Simulation summary

amorphous InGaZnO4, H atom (neighbours Zn at 1.66 Å (which has 3 O), Zn at 1.72 Å (3 O); nearest O at 2.91 and 2.95 Å) at an O vacancy holding two H (charge +2; as one H on metal and a hydroxyl; the missing O was bonded to 1 Ga and 3 Zn; nearest metals Zn at 1.8 Å, Zn at 1.9 Å, Zn at 2.7 Å, Ga at 3.1 Å and In at 3.4 Å) / HSE06 on r²SCAN geometries (remark: such values missed their lab check, which had only other elements; a learned potential made the glass; the sign means little, as η is near 1) / C_Q (e²qQ/h) of ²H -0.043 MHz / asymmetry parameter of the nuclear quadrupole interaction 0.95